{"compound": "elementary step SiHF₃* + * → SiHF₂* + F* on Rh(111)", "method": "RPBE//rev-vdW-DF2", "remark": "not checked against measurements", "reaction energy (each species adsorbed separately) [eV]": 1.06}